Task: estimate the PBEsol on r2SCAN+rVV10 geometries result for the 8-formula-unit SrTiO₃ perovskite supercell with 6 Ca substituted for Sr and 6 Zr for Ti (single quasirandom supercell with P1 symmetry at zero stress, pseudocubic axes a, b, c from shortest to longest) (remark: not checked against measurements).
Answer: mean Born effective charge of Zr along a 5.96 e, mean Born effective charge of Zr along b 6.03 e, mean Born effective charge of Zr along c 5.87 e, mean Born effective charge of Ti along a 5.95 e, mean Born effective charge of Ti along b 5.98 e and mean Born effective charge of Ti along c 5.41 e